clean Cu(100) surface, surface Cu atom (bonded to 8 Cu, and to O of the adsorbate; level with the adsorbate-free surface's top heavy atom; one of 4 alike) beside the adsorbed product of the step H2O → OH* + H* (H2O dissociates at a bond to H), adsorbed at a surface density of 0.99 × 10¹⁴ per cm² / r²SCAN on r²SCAN+rVV10 geometries (remark: the product may have lower forms) / atoms-in-molecules (AIM) charge on Cu in the ground state 0.15 e / Q_Bader of Cu (final state, incl. core-hole charge) 0.63 e
bare Rh(111), Cu atom (in C5H7CuO2; bonded to 2 O, and to 3 Rh of the surface) of the adsorbed product of the step Cu(acac)2 → Cu(acac)* + acac*, coverage 1.01 per nm² / r²SCAN on r²SCAN+rVV10 geometries (remark: the product may have lower forms) / atoms-in-molecules (AIM) charge on Cu in the ground state 0.58 e / Q_Bader of Cu (final state, incl. core-hole charge) 1.00 e / increase in the adsorbate's Bader electron population with the core hole (an overestimate of the charge transfer) 0.70
AlSb (space group F4̄3m, no. 216), copper interstitial at an intrinsic-type stacking fault with (111) fault plane, defect charge of +1 / r²SCAN (VASP) / Bader charge of Cu at the lowest-energy site in the fault -0.1 e / minimum Cu–Al separation for the most stable site within the fault 2.616 Å / Bader charge of Cu far from the fault -0.1 e / distance from Cu to its nearest Al neighbor in the bulk-like region far from the fault 2.623 Å
pristine Cu₂O (111) facet, surface Cu atom (bonded to 2 H and O, and to C of the adsorbate; 0.6 Å below the adsorbate-free surface's top heavy atom) beside reacted AlMe2(OiPr) (split into C4H10AlO (on Cu and O) and CH3 (on O)), adsorbed at a surface density of 0.81 × 10¹⁴ per cm² / r²SCAN on r²SCAN+rVV10 geometries (remark: another termination may be more stable; the surface is metastable, as it has a lower form; includes a rearrangement of the slab; other products may be lower) / atoms-in-molecules (AIM) charge on Cu in the ground state 0.54 e / Q_Bader of Cu (final state, incl. core-hole charge) 1.08 e
Ir (space group Fm3̄m, no. 225), cleavage fracture on a (111) plane decorated with Cu_Ir substitutional defects, copper sheet concentration 3.91/nm², equivalent to 1 in every 4 primitive planar cells, neutral supercell, to be split at an interlayer distance of 2.22 Å, Cu in the still intact crystal / r²SCAN / partial charge on copper from Bader analysis 0.42 e / shortest copper-iridium distance 2.707 Å / dilation normal to the plane of the sheet -0.03 Å
OsAl (space group Pm3̄m, no. 221), point defect Cu_{Os} / r²SCAN / partial charge on copper from Bader analysis -0.64 e / Cu magnetic moment 0 μB / V_rel -0.5 Å3 / shortest copper-aluminum distance 2.63 Å / shortest copper-osmium distance 2.98 Å